Computed values

compound, symmetry, theory, remark, "energy of mixing ΔE_mix (reference states: ScGa and ScAl, both in space group Cmcm) [meV/atom]"
GaAl₃Sc₄, "Cm, no. 8", PBEsol, doubtful: the cell and its end members may not have kept one structure, 6.715
GaAlSc₂, "Amm2, no. 38", HSE06, doubtful: the cell and its end members may not have kept one structure, 13.59